Compound	Symmetry	Case	Method	(+/-) defect level above the top of the valence band [eV]	(+/-) defect level below the bottom of the conduction band [eV]
CaSn2F6	#2	point defect H_i	r²SCAN+rVV10 with HSE06 band edges	2.52	1.78